DFT results

compound & symmetry & system & theory & remark & result \\
\hline
YBrClI & P-1 & - & r2SCAN+D3(BJ) & - & first-shell Cl bond distance (max.) 3.457 Å \\
C6H2Ga2Cl2O4 & P-1 & +1.6% uniaxial strain along [100] & HSE06+D3 & - & first-shell Cl bond distance (max.) 2.123 Å; average transverse strain -0.151 % \\
HCl & Pnma & at 3 GPa & HSE06+D3 & - & first-shell Cl bond distance (max.) 1.300 Å; ΔV/V$_0$ -24.98 % \\
C$_{14}$H$_{30}$Cl$_2$N$_4$O$_8$ & P1 & P = 2 GPa & rVV10 & - & first-shell Cl bond distance (max.) 1.496 Å; ΔV/V$_0$ -7.848 % \\
elemental chlorine (Cl) & Cmce & P = 1.5 GPa & HSE06+D3 & - & first-shell Cl bond distance (max.) 1.970 Å; ΔV/V$_0$ -17.57 % \\
R-12 (CCl$_2$F$_2$) & Fdd2 & P = 1 GPa & HSE06+D3 & - & first-shell Cl bond distance (max.) 1.736 Å; ΔV/V$_0$ -11.23 % \\
C18H12ClN3O3 & P-1 & - & rVV10 & - & first-shell Cl bond distance (max.) 1.765 Å \\
CH$_2$ClI & Pna2$_1$ & (001)-plane biaxial strain: +1% & r2SCAN+D3(BJ) & - & first-shell Cl bond distance (max.) 1.770 Å \\
C$_4$H$_{20}$B$_4$Cl$_2$N$_2$O$_6$ & P-1 & P = 1 GPa & HSE06+D3 & - & first-shell Cl bond distance (max.) 2.142 Å; ΔV/V$_0$ -6.635 % \\
C$_6$Al$_2$Cl$_{10}$N$_2$S$_4$ & P-1 & P = 0.5 GPa & HSE06+D3 & - & first-shell Cl bond distance (max.) 2.167 Å; ΔV/V$_0$ -4.965 % \\
C$_{18}$H$_{16}$Cl$_2$N$_4$Pd & P-1 & - & HSE06+D3 & - & first-shell Cl bond distance (max.) 2.300 Å \\
C$_{18}$H$_4$Cl$_4$N$_4$S$_4$ & P-1 & P = 1.5 GPa & HSE06+D3 & - & first-shell Cl bond distance (max.) 1.704 Å; ΔV/V$_0$ -9.579 % \\
C$_9$H$_9$ClN$_2$O$_2$ & P-1 & - & r2SCAN+D3(BJ) & - & first-shell Cl bond distance (max.) 1.747 Å \\
C$_8$H$_2$Cl$_4$O$_4$ & C2/m & P = 4.5 GPa & HSE06+D3 & - & first-shell Cl bond distance (max.) 1.688 Å; ΔV/V$_0$ -21.28 % \\
C$_4$Cl$_4$S$_3$ & P-1 & P = 3 GPa & HSE06+D3 & - & first-shell Cl bond distance (max.) 2.027 Å; ΔV/V$_0$ -19.31 % \\
Pb$_2$ZnO$_2$Cl$_2$ & C2/m & (001)-plane biaxial strain: +3% & r2SCAN+rVV10 & - & first-shell Cl bond distance (max.) 2.681 Å; ε$_{zz}$ (z normal to the (001) plane) -3.167 % \\
C$_8$H$_{12}$Cl$_4$N$_4$O$_2$V$_2$ & P-1 & P = 0.5 GPa & r2SCAN+D3(BJ) & - & first-shell Cl bond distance (max.) 2.398 Å; ΔV/V$_0$ -4.679 % \\
C16H11ClO & P1 & -1% biaxial strain in the (001) plane & r2SCAN+D3(BJ) & - & first-shell Cl bond distance (max.) 1.735 Å; ε$_{zz}$ (z normal to the (001) plane) 0.916 % \\
FeTeCl$_7$ & P1 & P = 2 GPa & r2SCAN+D3(BJ) & - & first-shell Cl bond distance (max.) 2.334 Å; ΔV/V$_0$ -10.61 % \\
TlInCl$_6$ & C2 & (001)-plane biaxial strain: -2.4% & HSE06+D3 & - & first-shell Cl bond distance (max.) 2.587 Å; ε$_{zz}$ (z normal to the (001) plane) 1.034 % \\
C$_6$H$_{10}$Cl$_4$N$_4$Pt & P-1 & P = 1 GPa & HSE06+D3 & - & first-shell Cl bond distance (max.) 2.298 Å; ΔV/V$_0$ -6.604 % \\
C6H16Al2Cl4N2 & P-1 & +1% uniaxial strain along [010] & HSE06+D3 & - & first-shell Cl bond distance (max.) 2.115 Å \\
Pb$_4$H$_6$Cl$_{10}$Si$_4$ & P-1 & - & r2SCAN+D3(BJ) & - & first-shell Cl bond distance (max.) 2.073 Å \\
Si2HCl5 & P21/c & at 1.5 GPa & r2SCAN+D3(BJ) & - & first-shell Cl bond distance (max.) 2.045 Å; ΔV/V$_0$ -12.17 % \\
BClBrI & P2$_1$/m & (010)-plane biaxial strain: -0.5% & HSE06+D3 & - & first-shell Cl bond distance (max.) 1.728 Å \\
C$_2$H$_6$Cl$_5$SeTa & Cmc2$_1$ & (001)-plane biaxial strain: +2% & HSE06+D3 & - & first-shell Cl bond distance (max.) 2.329 Å \\
monoclinic AsFCl2 & Cm & at 1 GPa & rev-vdW-DF2 & - & first-shell Cl bond distance (max.) 2.246 Å; ΔV/V$_0$ -8.724 % \\
C$_{16}$H$_4$Cl$_4$N$_4$ & P-1 & P = 1.5 GPa & HSE06+D3 & - & first-shell Cl bond distance (max.) 1.700 Å; ΔV/V$_0$ -10.05 % \\
C4H5ClN2O4 & P21/c & at 4.5 GPa & HSE06+D3 & - & first-shell Cl bond distance (max.) 1.432 Å; ΔV/V$_0$ -14.75 % \\
C$_5$H$_{14}$ClN$_3$ & P2$_1$/c & - & HSE06+D3 & doubtful: two programs disagree under rVV10 & first-shell Cl bond distance (max.) 2.311 Å \\